Simulation summary

With LAK on r2SCAN geometries, we obtain for an O atom (bonded to 2 In and 1 Ga; 2.79 Å from the defect) at interstitial H (charge -1; as H on metal; nearest metals Ga at 1.5 Å, In at 3.0 Å, Ga at 3.2 Å, Ga at 3.4 Å and Ga at 3.5 Å) in low-density amorphous InGaZnO4 (4.75 g/cm³) (remark: such values missed their lab check; a learned potential made the glass; usually not the lowest form at this charge) an oxygen-17 quadrupolar coupling C_Q of 4.50 MHz.